Crystal  System  Functional  Remark  Mean optical permittivity
Hf0.5Zr0.5O2 in the tetragonal P42/nmc structure with Ho replacing 18.8% of the cations, charge-balanced by vacancies on 4.69% of the O sites  cell and ions relaxed to zero stress, single Hf13Zr13Ho6O61 SQS cell  DFT (PBEsol)  not checked against measurements; the tetragonal cell is distorted, and is tetragonal only on average; nearer to cubic than to tetragonal  5.16
polar orthorhombic (Pca21) Hf0.25Zr0.75O2 with Ca on 6.25% of the cation sites and compensating vacancies on 3.12% of the O sites  stress-free, one quasi-random Zr23Hf7Ca2O62 cell  r2SCAN meta-GGA  not checked against measurements  4.81
Hf0.5Zr0.5O2 in the tetragonal P42/nmc structure with Pr replacing 6.25% of the cations, charge-balanced by vacancies on 1.56% of the O sites  cell and ions relaxed to zero stress, single Hf15Zr15Pr2O63 SQS cell  r2SCAN+rVV10  not checked against measurements; the tetragonal cell is distorted, and is tetragonal only on average  4.88
polar orthorhombic (Pca21) ZrO2 with Ca on 6.25% of the cation sites and Nb on 12.5% of the cation sites  cell and ions relaxed to zero stress, single Zr26Nb4Ca2O64 SQS cell  DFT (PBEsol)  not checked against measurements  5.63
tetragonal (P42/nmc) HfO2 co-doped with Y on 12.5% and Ge on 6.25% of the cation sites, with compensating vacancies on 3.12% of the O sites  cell and ions relaxed to zero stress, single Hf26Y4Ge2O62 SQS cell  r2SCAN+rVV10  not checked against measurements; the tetragonal cell is distorted, and is tetragonal only on average  4.58
tetragonal ZrO2:Zn,W (P42/nmc, 6.25% Zn and 6.25% W relative to all cations)  cell and ions relaxed to zero stress, single Zr28Zn2W2O64 SQS cell  DFT (PBEsol)  not checked against measurements; the tetragonal cell is distorted, and is tetragonal only on average  5.60
polar orthorhombic (Pca21) ZrO2 with Al on 3.12% of the cation sites and V on 3.12% of the cation sites  cell and ions relaxed to zero stress, single Zr30AlVO64 SQS cell  DFT (PBEsol)  not checked against measurements  5.58
t-phase Hf0.75Zr0.25O2 (space group P42/nmc) with 3.12 cation% Si  cell and ions relaxed to zero stress, single Hf23Zr8SiO64 SQS cell  DFT (PBEsol)  not checked against measurements  5.23
polar Pca2₁ Hf0.75Zr0.25O2 containing Mg on 3.12% of cation sites together with compensating O-site vacancies on 1.56% of O sites  cell and ions relaxed to zero stress, single Hf23Zr8MgO63 SQS cell  DFT (PBEsol)  not checked against measurements  5.15
tetragonal Hf0.5Zr0.5O2:Ga,P (P42/nmc, 6.25% Ga and 6.25% P relative to all cations)  cell and ions relaxed to zero stress, single Hf14Zr14Ga2P2O64 SQS cell  r2SCAN meta-GGA  not checked against measurements; the tetragonal cell is distorted, and is tetragonal only on average  4.69
polar orthorhombic (Pca21) Hf0.25Zr0.75O2 with Ti on 3.12% of the cation sites  cell and ions relaxed to zero stress, single Zr24Hf7TiO64 SQS cell  r2SCAN+rVV10  not checked against measurements  5.05
polar orthorhombic (Pca21) Hf0.5Zr0.5O2 with Mg on 3.12% of the cation sites and Ta on 6.25% of the cation sites  cell and ions relaxed to zero stress, single Zr15Hf14Ta2MgO64 SQS cell  DFT-LDA  not checked against measurements  5.35
tetragonal (P42/nmc) HfO2 with Al on 9.38% of the cation sites and V on 9.38% of the cation sites  stress-free, one quasi-random Hf26Al3V3O64 cell  r2SCAN meta-GGA  not checked against measurements; the tetragonal cell is distorted, and is tetragonal only on average  4.78
polar o-phase ZrO2 with Ce replacing 12.5% of the cations plane by plane, in adjacent cation planes normal to its a axis  relaxed lattice, Zr28Ce4O64 simulation cell  DFT (PBEsol)  not checked against measurements  5.83
sub-stoichiometric tetragonal Hf0.5Zr0.5O2 (P42/nmc) with 3.12% uncompensated vacancies on O sites  lattice-matched to the polar phase's (001) plane under -2% biaxial strain, own minimum-energy orientation, cation disorder from a single Hf16Zr16O62 SQS  r2SCAN+rVV10  not checked against measurements  5.36
monoclinic (P21/c) ZrO2 with Pr on 12.5% of the cation sites and compensating vacancies on 3.12% of the O sites  stress-free, one quasi-random Zr28Pr4O62 cell  r2SCAN meta-GGA  not checked against measurements  4.74